{"compound": "F2 Ni1 S6", "space_group": "C2/m", "method": "r²SCAN+rVV10", "electron mass (at 10° from [10−1]) [m_e]": 3.8, "electron mass (along b) [m_e]": 4.5, "electron mass (at 32° from the normal to the ab plane) [m_e]": 12}